TASK run on H interstitial close to the Ge(001)/HfO2 interface, 0.2 Å into the Ge from interface 1, the upper (001) face of Ge against HfO2, bonded to 1 O at charge +1, bonded to 1 O at charge -1 (remark: one site in one model; one charge is only metastable; includes a wider rearrangement of the stack; the H stays a proton, with its electrons on the stack's own atoms; the same calculation in HSE06 missed its lab check) finished: (+1/-1) charge transition level above the Ge VBM = 1.13 eV